Within r2SCAN meta-GGA, the (011̄2) face of Gd₂Ir₃Zn in R3̄m is found to have a surface formation energy of 1.64 J/m^2.
Within r2SCAN meta-GGA, the (100) face of Cd₃FeSe₄ in Pmm2 is found to have a surface formation energy of 0.36 J/m^2.
The (101̄3) face of wurtzite BAs in P6₃mc was studied in r2SCAN+rVV10, where its surface formation energy equals 1.86 J/m^2.
The (101̄2) face of Ta₂Ni₃Si in P6₃/mmc was studied in r2SCAN meta-GGA, where its surface formation energy equals 2.84 J/m^2.
The (013) face of GdMnCoCu₃ in Amm2 was studied in r2SCAN meta-GGA, where its surface formation energy equals 1.59 J/m^2.
The (111) face of ScNb in Pm3̄m was studied in r2SCAN meta-GGA (remark: perhaps lowered by a distortion), where its surface formation energy equals 1.65 J/m^2.
The (011̄2) face of MoO₃ in R3̄ was studied in r2SCAN meta-GGA (remark: perhaps lowered by a distortion), where its surface formation energy equals 0.52 J/m^2.
Within r2SCAN meta-GGA, the (130) surface of Tl2Ta3NbO11 in C2221 (remark: perhaps lowered by a distortion) is found to have a surface formation energy of 0.80 J/m^2.
Within r2SCAN meta-GGA, the (10-10) surface of Zr3Ta2Ge3 in P63/mcm is found to have a surface formation energy of 2.07 J/m^2.
The (0001) face of WB₂S₄ in R3̄m was studied in r2SCAN+rVV10, where its surface formation energy equals 0.16 J/m^2.
The (011̄2) face of Cu₃Au₃Ta₂Te₈ in R3m was studied in r2SCAN meta-GGA (remark: may be polar), where its surface formation energy equals 0.42 J/m^2.
Within r2SCAN meta-GGA, the (112̄1) face of TiO₂ in P3̄1m is found to have a surface formation energy of 0.93 J/m^2. Experimentally, TiO2 (rutile, P42/mnm) has a mean surface energy of 2.2 J/m² (surface enthalpy).